Simulation summary

Q: What does PBEsol on HSE06 geometries give for a lithium–nitrogen defect pair (Liᵢ–N_O) in monoclinic HfO₂ (charge -1, spin 1/2, on the O site with 4 Hf at a mean 2.20 Å, about C1 symmetry, nucleus: O with 4 Hf at 2.10 to 2.27 Å, 2.22 Å from the atom with the most spin) (remark: this charge is never the stable one)?
A: The isotropic ¹⁷O hyperfine coupling a is -4.62 MHz, the axial ¹⁷O hyperfine coupling b (A∥ = a + 2b) is -6.89 MHz and the net spin on the atom (in its Voronoi cell) is 0.073 electrons.